DFT results

According to DFT-r2SCAN, N on O's site in monoclinic HfO2 (P21/c) (on the O site with 3 Hf neighbours at a mean 2.08 Å, net spin 0 μB at charge +3 and 1 μB at charge +2, in a metastable form at charge +2) (remark: one charge is never the lowest (negative U); a lower electronic state was found; the carrier changes its orbital on the way; one vibration describes it poorly; the host also self-traps holes; such barriers missed their lab check, and real ones can be far lower) has a height of the crossing point above the initial-state minimum in the configuration coordinate diagram, hole capture at q = +2 of 0.29 eV.